When the reaction O-H* + Hf(MeCp)2Me2 → O-Hf(MeCp)2Me* + CH4 (Hf(MeCp)2Me2 = dimethylbis(methylcyclopentadienyl)hafnium) on TiN(111) covered by a complete O layer continuing the N sublattice, with H on one third of the O atoms (in-plane cell area 1.62 nm², pressure of the gas 10 Pa) is calculated with transition-state theory on rev-vdW-DF2//r2SCAN+rVV10 (remark: this method missed its lab check on sticking probabilities; a higher saddle may lie on the way), the Arrhenius activation energy of the reaction from the adsorbed state (250 °C) is 0.58 eV, the log10 of the rate constant of the reaction from the adsorbed state in s⁻¹ (250 °C) is 6.5 and the log10 of the reaction probability per collision (250 °C) is -3.2.
We ran transition-state theory on rev-vdW-DF2//r2SCAN+rVV10 on the reaction CH3S* + H2O → MeSH + OH* at a full inhibitor layer of methanethiol (bound by MeSH → CH3S* + ½ H2; 6.3 per nm²) on clean Ru(0001) surface (in-plane cell area 1.57 nm², pressure of the gas 10 Pa) (remark: r2SCAN+rVV10 missed its lab check on layers' densities and losses) and found that its Arrhenius activation energy of desorption of the gaseous product (250 °C) is 0.93 eV and its log10 of the rate constant of desorption of the gaseous product in s⁻¹ (250 °C) is 8.4.
When the reaction [C4H4N]* + Hf(NMe2)4 → NMe2* + [C4H4N]Hf(NMe2)3 (Hf(NMe2)4 = tetrakis(dimethylamido)hafnium) at a full inhibitor layer of pyrrole (bound by pyrrole + OH* → C4H4N* + H2O; 3.3 per nm²), less one molecule per cell, on amorphous HfO2 with 6.7 OH/nm² (in-plane cell area 1.19 nm², pressure of the gas 10 Pa) is calculated with transition-state theory on HSE06-D3(BJ)//r2SCAN+rVV10 (remark: not checked against measurements; from a constrained structure, not a true saddle; one patch of a glass that a learned potential made; the products lie above the transition state; with estimated vibrations), the log10 of the rate constant of the reaction from the adsorbed state in s⁻¹ (250 °C) is 0.0.
When the reaction C6H15Si* + H2O → C6H16OSi + H* at a full inhibitor layer of butyl(dimethylamino)dimethylsilane (bound by SiMe2(nBu)(NMe2) + H* → SiC6H15* + C2H7N; 2.1 per nm²) on amorphous SiO2 with 4.1 OH/nm² (A = 1.45 nm² per cell) is calculated with optB88-vdW//r2SCAN+rVV10 (remark: r2SCAN+rVV10 missed its lab check on layers' densities and losses; one patch of a glass that a learned potential made; the slab has a lower form), the reaction energy (from the separated reactants to the adsorbed products) is -0.25 eV, the reaction energy (from the separated reactants to the separated products) is 1.13 eV and the desorption energy of the gaseous product is 1.38 eV.